Zn2Zr3La2 (R3m), (11-20) face, film 5.1 angstroms in thickness; r2SCAN+SOC; WF 3.15 eV
ZnRuTi2 (P4/mmm), substitutional Ga on the Zn site, 1 in every 8 substituted; DFT (LDA) (remark: doubtful: it includes the strain energy of another functional's geometry); energy of substitution -0.60 eV
ordered Mg0.4Zn0.6S0.2Se0.8 (R3m), (11-20) face, film 6.0 angstroms in thickness; DFT-PBEsol; valence band maximum below the vacuum level 5.82 eV
rock-salt PbSe, substitutional Ti on the Pb site, 1 in every 16 substituted; DFT-r2SCAN; a 6.136 Å; mean dopant–neighbour distance over the 6 closest atoms 2.791 Å; change in cell volume per atom -2.202 %